Computed values

CuAlP2S6 in R3 by r²SCAN => vertical energy gap from the conduction band edge to the next band up 1.21 eV, smallest energy separation to the next band among states near the valence band maximum 0.00 eV, hole effective mass in the lightest direction 0.89 m_e, splitting between the spin-up and spin-down valence band maxima 0.00 eV, energy separation between the highest and second-highest valence bands at the VBM k-point 0.33 eV
α-NaFeO2-type SrHfN2 in R-3m by r²SCAN => vertical energy gap from the conduction band edge to the next band up 4.79 eV, smallest energy separation to the next band among states near the valence band maximum 0.00 eV, hole effective mass in the lightest direction 0.42 m_e, effective hole mass mh* along the direction of largest mass 1.10 m_e, splitting between the spin-up and spin-down valence band maxima 0.00 eV, energy separation between the highest and second-highest valence bands at the VBM k-point 0.00 eV
MgTeO4 in P2/c by r²SCAN => vertical energy gap from the conduction band edge to the next band up 2.38 eV, smallest energy separation to the next band among states near the valence band maximum 0.13 eV, hole effective mass in the lightest direction 2.30 m_e, effective hole mass mh* along the direction of largest mass 8.29 m_e, splitting between the spin-up and spin-down valence band maxima 0.00 eV, energy separation between the highest and second-highest valence bands at the VBM k-point 0.87 eV
NiVF₆ in R3̄ by r2SCAN+rVV10 => vertical energy gap from the conduction band edge to the next band up 0.12 eV, smallest energy separation to the next band among states near the valence band maximum 0.72 eV, hole effective mass in the lightest direction 25.81 m_e, effective hole mass mh* along the direction of largest mass 29.88 m_e, splitting between the spin-up and spin-down valence band maxima 0.00 eV, energy separation between the highest and second-highest valence bands at the VBM k-point 0.77 eV
Cu₂HgSiS₄ in Pmn2₁ by r2SCAN+rVV10 => vertical energy gap from the conduction band edge to the next band up 0.61 eV, smallest energy separation to the next band among states near the valence band maximum 0.02 eV, hole effective mass in the lightest direction 0.59 m_e, effective hole mass mh* along the direction of largest mass 2.22 m_e, splitting between the spin-up and spin-down valence band maxima 0.00 eV, energy separation between the highest and second-highest valence bands at the VBM k-point 0.09 eV
Ca₂V₃O₈ in C2/m by r2SCAN+rVV10 => vertical energy gap from the conduction band edge to the next band up 0.71 eV, smallest energy separation to the next band among states near the valence band maximum 0.05 eV, hole effective mass in the lightest direction 2.32 m_e, splitting between the spin-up and spin-down valence band maxima 2.21 eV, energy separation between the highest and second-highest valence bands at the VBM k-point 0.22 eV
PbCu₂SiS₄ in P3₂21 by r²SCAN => vertical energy gap from the conduction band edge to the next band up 0.53 eV, smallest energy separation to the next band among states near the valence band maximum 0.00 eV, hole effective mass in the lightest direction 0.96 m_e, effective hole mass mh* along the direction of largest mass 3.09 m_e, splitting between the spin-up and spin-down valence band maxima 0.00 eV, energy separation between the highest and second-highest valence bands at the VBM k-point 0.24 eV
LiScGeO4 in Pnma by r2SCAN+rVV10 => vertical energy gap from the conduction band edge to the next band up 0.62 eV, smallest energy separation to the next band among states near the valence band maximum 0.00 eV, hole effective mass in the lightest direction 1.01 m_e, effective hole mass mh* along the direction of largest mass 10.81 m_e, splitting between the spin-up and spin-down valence band maxima 0.00 eV, energy separation between the highest and second-highest valence bands at the VBM k-point 0.03 eV